First-principles data

| Compound | Symmetry | Case | Theory | Remark | Result |
|---|---|---|---|---|---|
| MoN$_2$V | P$\bar{6}$m2 | (11$\bar{2}$0) facet, slab thickness = 6.9 Å | optB88-vdW | - | density of states within about 0.2 eV of the Fermi level 0.570 states/eV per atom |
| Si$_2$V | - | (0001) surface slab, ~8 Å thick, outermost V replaced by W | PBEsol | - | density of states within about 0.2 eV of the Fermi level 0.565 states/eV per atom |
| delta-WN | P-6m2 | (11-20) surface, 8.5 Å film | PBE | - | density of states within about 0.2 eV of the Fermi level 0.501 states/eV per atom |
| hexagonal close-packed Y | - | (10$\bar{1}$0) facet, slab thickness = 6.2 Å | r2SCAN | - | density of states within about 0.2 eV of the Fermi level 1.353 states/eV per atom |
| MoP | P-6m2 | (11-20) surface, 6.4 Å film | r2SCAN | - | density of states within about 0.2 eV of the Fermi level 0.690 states/eV per atom |
| AsBrTa | R3m | isolated sheet, 4 monolayers | PBE+rVV10L | - | density of states within about 0.2 eV of the Fermi level 0.979 states/eV per atom |
| Si2CGe | Pmn21 | - | LDA | - | density of states within about 0.2 eV of the Fermi level 0.182 states/eV per atom |
| CHf$_2$N$_2$Zr | I4/mmm | (001) facet, slab thickness = 20.8 Å | PBE+rVV10L | - | density of states within about 0.2 eV of the Fermi level 0.244 states/eV per atom |
| HfN$_3$Zr$_2$ | P$\bar{3}$m1 | (10$\bar{1}$0) facet, slab thickness = 11.1 Å | WC | - | density of states within about 0.2 eV of the Fermi level 0.354 states/eV per atom |
| SeTeV | P3m1 | isolated sheet, 3 monolayers | LDA | - | density of states within about 0.2 eV of the Fermi level 0.830 states/eV per atom; spin polarisation near the Fermi level -1.97 %; largest spin moment on one atom 0.538 μB |
| CSZr$_2$ MAX phase | P6$_3$/mmc | (11$\bar{2}$0) facet, slab thickness = 8.6 Å | PBE | - | density of states within about 0.2 eV of the Fermi level 0.506 states/eV per atom |
| MoN$_2$Zr | P$\bar{6}$m2 | (11$\bar{2}$0) facet, slab thickness = 8.8 Å | PBEsol | - | density of states within about 0.2 eV of the Fermi level 0.494 states/eV per atom |
| AgIn | P-6m2 | - | PBEsol | - | density of states within about 0.2 eV of the Fermi level 0.281 states/eV per atom; mean Fermi velocity 11.25 10⁵ m/s |
| NiSi | Pmmn | (100) facet, slab thickness = 9.0 Å | WC | - | density of states within about 0.2 eV of the Fermi level 0.392 states/eV per atom |
| C$_2$CoY | Amm2 | (010) facet, slab thickness = 9.0 Å | PBE | doubtful | density of states within about 0.2 eV of the Fermi level 0.378 states/eV per atom |
| SnSi4C3Ge2 | R3m | - | PBE | - | density of states within about 0.2 eV of the Fermi level 0.126 states/eV per atom |